First-principles data

## GePdNi2Si4 (space group Pm)
GGA-PBE results
mean distance from the Ge site to its 10 nearest neighbours: 2.863 Å